First-principles data

We ran r2SCAN on neutral Mn on the Ti site in tetragonal Mn3WTi2 in P4/mmm (calculated in a cell of 24 atoms) (remark: doubtful) and found that its average outward displacement of the defect's nearest neighbors is -0.005 Å and its maximum host-atom displacement is 0.051 Å. When a neutral O vacancy in orthorhombic GaZr3O in Cmcm (calculated in a cell of 30 atoms) is calculated with r2SCAN, the average outward displacement of the defect's nearest neighbors is 0.026 Å and the maximum host-atom displacement is 0.140 Å. We ran r2SCAN on a neutral Mo vacancy (next to 4 Al, 9 Mo and 1 Ti) in TiMo5Al2 in R-3m (32-atom cell) (remark: doubtful: a label or description may not fit the structure that was computed) and found that its average outward displacement of the defect's nearest neighbors is -0.107 Å. We ran r2SCAN on a neutral Si vacancy (site 1 of 5) in Si5C in P2/m (24-atom cell) and found that its average outward displacement of the defect's nearest neighbors is 0.124 Å and its maximum host-atom displacement is 0.522 Å. We ran r2SCAN on a neutral Zn vacancy (site 1 of 3) in trigonal Zn3Cd4MgO8 in P3m1 (calculated in a cell of 48 atoms) and found that its average outward displacement of the defect's nearest neighbors is 0.257 Å and its maximum host-atom displacement is 0.279 Å. When a neutral F vacancy in trigonal K2GeF6 (calculated in a cell of 27 atoms) is calculated with PBEsol, the average outward displacement of the defect's nearest neighbors is -0.071 Å and the maximum host-atom displacement is 0.204 Å. We ran r2SCAN on neutral As on the Te site (site 2 of 2) in triclinic Sc6GeAs2Te3 in P-1 (calculated in a cell of 36 atoms) and found that its average outward displacement of the defect's nearest neighbors is -0.178 Å and its maximum host-atom displacement is 0.188 Å. We ran r2SCAN on neutral Hf on the Cu site in cubic AlCu4Hf in F-43m (calculated in a cell of 48 atoms) and found that its average outward displacement of the defect's nearest neighbors is 0.087 Å and its maximum host-atom displacement is 0.151 Å.